DFT results

compound, case, method, remark, net magnetic moment (spin only) in charge state +1 [Bohr magnetons], "nearest-neighbour distance of the Si atom (Si–C), q = +1 [Å]", IAO partial charge on Si (charge state +1) [e], "largest Hirshfeld-projected spin on any one atom, an Si atom, charge state +1 [Bohr magnetons]"
Si on C's site near the interface of SiO2 on the polar faces of 4H-SiC, "3.0 Å into the 4H-SiC from interface 2, the C face, (000-1), of 4H-SiC against SiO2, at a site bonded to 4 Si", HSE06, one site in one model, 1, 1.837, 0.90, 0.22